RPBE on r2SCAN+rVV10 geometries run on polar orthorhombic Hf0.5Zr0.5O2(111) thin film (space group Pca2_1) with iridium (111) top and bottom electrodes shorted together, 6 cation planes thick, ordered alloy, fcc Ir strained to fit the film, abrupt single-domain model, polarization counted from cubic fluorite, with 1/2 O removed and 1/2 N added for each outermost cation at its top interface (remark: not checked against measurements; such voltages were far off in lab checks, mostly with the wrong sign) finished: built-in voltage (top electron barrier minus bottom, at zero displacement field) = -0.30 V
ωB97M-V//r2SCAN+rVV10 run on a-SiO2 with 4.1 OH/nm², etch step (*O)2SiF2 + HF(g) + NH3(g) → (*O)SiF3 + *OH + NH3(g) (HF breaking the Si-O back bond, with NH3 as the proton's relay), at a site where one Si atom starts bonded to F at 1.58, F at 1.58, O at 1.59, O at 1.61 Å, 1.45 nm² cell (remark: not checked against measurements; a proton is already shared or passed in the adsorbed state; one patch of a glass that a learned potential made; one site of one small amorphous model; the reference surface relaxed to a lower form; the surface is metastable, as it has a lower form) finished: co-adsorption energy of both molecules before reaction (negative if bound) = -1.41 eV
hybrid DFT (HSE06) run on monoclinic Ga2O3, N(O)–Zn(Ga) complex, charge +3, spin 1/2, on the Ga site with 4 O at a mean 1.84 Å and the O site with 3 Ga at a mean 1.91 Å, about Cs symmetry, nucleus: O with 3 Ga at 1.81 to 1.95 Å, 3.04 Å from the atom with the most spin finished: principal ¹⁷O hyperfine value (smallest in size) = -1.92 MHz, principal ¹⁷O hyperfine value (middle in size) = -2.41 MHz, principal ¹⁷O hyperfine value (largest in size) = -7.01 MHz, core-polarization part of the isotropic ¹⁷O hyperfine coupling = 0.87 MHz
PBEsol on HSE06 geometries run on monoclinic HfO2 [P21/c], Si(Hf)–Sn(Hf) complex, charge -1, spin 1/2, about C1 symmetry, nucleus: O with 3 Hf at 2.14 to 2.27 Å and 1 Sn at 2.33 Å, 2.33 Å from the atom with the most spin (remark: this charge is never the stable one) finished: isotropic ¹⁷O hyperfine coupling a = -58.1 MHz, axial ¹⁷O hyperfine coupling b (A∥ = a + 2b) = -12.7 MHz, quadrupole coupling eQVzz/h of ¹⁷O = 1.13 MHz, net spin on the atom (in its Voronoi cell) = 0.099 electrons
r2SCAN+rVV10 run on (10-10) face of AlN whose topmost Al atoms each carry one NH2 and whose topmost N atoms each carry one H, band of the wag of NH2 bonded to Al (the lower in wavenumber of 2 such; 2 modes per cell) at the reacting site before the step N-H* + N-Hf(NH2)3* → (N)2Hf(NH2)2* + NH3 (earlier: HfCl4 binds at N-H and loses Cl as HCl, then NH3 replaces the grafted group's Cl with NH2, releasing HCl (three times)), 0.9 nm² cell finished: harmonic wavenumber of the band's lowest mode = 601 cm-1, harmonic wavenumber of the band's highest mode = 631 cm-1
ωB97X-D3(BJ) run on gas-phase silylation TS for VCl4 + SiH4 → V(SiH3)Cl3 + HCl, doublet path finished: magnitude of the imaginary frequency = 629 cm-1, V-H distance (additional bond between the two reactants) = 1.88 Å, V-H Mayer bond order (additional bond between the two reactants) = 0.20, Cl-Si distance (additional bond between the two reactants) = 2.78 Å, Cl-Si Mayer bond order (additional bond between the two reactants) = 0.17, total Hirshfeld charge on the first reactant's atoms = -0.14 e
r2SCAN with a full core hole run on In-Ga-Zn oxide (amorphous, 1:1:2 metal atomic ratio), O atom (neighbours Ga at 1.97 Å (which has 4 O), Ga at 1.98 Å (4 O), Zn at 1.99 Å (4 O), In at 2.31 Å (5 O); 1.99 Å from the defect) at an O vacancy (charge +2; the missing O was bonded to 1 Ga and 3 Zn; nearest metals Zn at 1.7 Å, Zn at 2.4 Å, Ga at 2.4 Å, Zn at 3.0 Å and Ga at 3.3 Å) (remark: such values missed their lab check; a learned potential made the glass; includes a lasting rearrangement of the glass) finished: shift of the onset of the O K-edge absorption (relative to the same atom without the defect) = 0.30 eV, shift of the centroid of the O K-edge absorption (relative to the same atom without the defect) = 0.20 eV
LAK on r2SCAN geometries run on a-Ga-Zn-O (cation ratio Ga:Zn = 1:2), Zn atom (bonded to 4 O; 3.07 Å from the defect) at an O vacancy (charge +2; the missing O was bonded to 1 Ga and 2 Zn; nearest metals Zn at 1.7 Å, Ga at 2.6 Å, Zn at 3.1 Å, Zn at 3.2 Å and Ga at 3.3 Å) (remark: such values missed their lab check; a learned potential made the glass) finished: quadrupole coupling C_Q of ⁶⁷Zn = 18.5 MHz
HSE06 ΔSCF on r2SCAN geometries run on a-Ga-Zn-O (cation ratio Ga:Zn = 1:1), Zn atom (with a share of the trapped electrons; neighbours O at 1.95, 2.04 and 2.34 Å; nearest metal Ga at 2.41 Å; 2.73 Å from the defect) at interstitial H (charge -1; as a hydroxyl; nearest metals Zn at 2.2 Å, Ga at 2.5 Å, Zn at 2.5 Å, Zn at 2.7 Å and Ga at 3.0 Å) (remark: not checked against measurements; a learned potential made the glass; metals trap two of the electrons; without the cell's charged background, about 0.2 eV higher per unit of positive charge) finished: core-level Zn 2p binding-energy shift (relative to its element's mean in the defect-free film) = -0.35 eV
G0W0@ωB97X-D3(BJ)//ωB97X-D3(BJ) run on gaseous SiH(vinyl), name: hydrido(vinyl)silicon finished: binding energy of occupied level 1 (counted from the highest, with levels of like energy grouped) = 8.8 eV, binding energy of occupied level 2 (counted from the highest, with levels of like energy grouped) = 10.9 eV, binding energy of occupied level 3 (counted from the highest, with levels of like energy grouped) = 11.4 eV, binding energy of occupied level 4 (counted from the highest, with levels of like energy grouped) = 14.1 eV, binding energy of occupied level 5 (counted from the highest, with levels of like energy grouped) = 15.7 eV, binding energy of occupied level 6 (counted from the highest, with levels of like energy grouped) = 16.9 eV
DFT (r2SCAN) run on a-In-Ga-O (cation ratio In:Ga = 2:1), O atom (bonded to 2 In and 1 Ga; 2.49 Å from the defect) at interstitial H (charge -1; as H on metal; nearest metals In at 1.7 Å, Ga at 2.6 Å, In at 2.8 Å, In at 3.0 Å and In at 3.4 Å) (remark: such values missed their lab check; a learned potential made the glass; usually not the lowest form at this charge; includes a lasting rearrangement of the glass) finished: quadrupole coupling C_Q of ¹⁷O = 6.27 MHz, field-gradient asymmetry η = 0.16
rev-vdW-DF2 on r2SCAN+rVV10 geometries run on methyl-terminated OSG (SiCOH) with Me/Si ≈ 0.33 (Si30C10O55H30 cell), reaction Si-O + H2S → Si-SH + H-O of one molecule with one Si-O bond, at one 1.62 Å bond picked for a low transition state, with the attacked Si bonded to 4 O, and the leaving O to 2 Si at an angle of 122° to the bond (remark: the same calculation in r2SCAN+rVV10 missed its lab check on reaction energies; the glass is a bond-switching model) finished: reaction energy (from the free gas and the empty glass, negative if favourable) = 0.49 eV